First-principles data

[r2SCAN+rVV10 with HSE06 band edges] 1L-BiOI/1L-HfNI (remark: unreliable, as it has next to no gap): conduction band offset of BiOI with respect to HfNI = -0.982 eV
[r2SCAN+rVV10 with HSE06 band edges] 1L-SnS2/1L-BiOI: conduction band offset of SnS2 with respect to BiOI = -0.066 eV
[r2SCAN+rVV10 with HSE06 band edges] GeBi2Te4 on MoSeTe: conduction band offset of GeBi2Te4 with respect to MoSeTe = -1.303 eV
[r2SCAN+rVV10 with HSE06 band edges] 1L-BiClTe/1L-GeBi2Te4: conduction band offset of BiClTe with respect to GeBi2Te4 = 0.233 eV
[r2SCAN+rVV10 with HSE06 band edges] 1L-WSe2/1L-PbI2: conduction band offset of WSe2 with respect to PbI2 = 0.814 eV
[r2SCAN+rVV10 with HSE06 band edges] 1L-Bi2Se3/1L-MoSe2: conduction band offset of Bi2Se3 with respect to MoSe2 = -1.627 eV
[r2SCAN+rVV10 with HSE06 band edges] 1L-BiBrTe/1L-In2Se3-tet: conduction band offset of BiBrTe with respect to In2Se3-tet = -0.646 eV
[r2SCAN+rVV10 with HSE06 band edges] 1L-PbI2/1L-GaSe: conduction band offset of PbI2 with respect to GaSe = -0.973 eV